MoAg in #187 | DFT (PBEsol) | enthalpy of formation 0.49 eV per atom
Al4PAs3 in #215 | DFT (PBEsol) | volume per atom 22.3 A^3/atom
ZrPtNi2Si4 in Pm | r2SCAN meta-GGA | average DOS within approximately ±0.2 eV of the Fermi level 0.348 states/eV per atom
NiCu3 in #65, at 6 GPa | DFT (PBEsol) | volume per atom 10.8 A^3/atom
Sn2SSe3, isolated sheet | HSE06 hybrid DFT | calculated bandgap 1.52 eV
Ru3Pt in Pmm2 | DFT (PBEsol) | average DOS within approximately ±0.2 eV of the Fermi level 1.045 states/eV per atom | mean magnitude of the group velocity on the Fermi surface 3.923 10⁵ m/s
SnGe7Si4 in #8 | DFT (PBEsol) | volume per atom 22.6 A^3/atom
TaMnMoP3 in #146, on the lattice of TaWMoP3 | r2SCAN meta-GGA | average DOS within approximately ±0.2 eV of the Fermi level 0.469 states/eV per atom | spin polarisation near the Fermi level 63.06 % | largest on-site spin moment 3.208 μB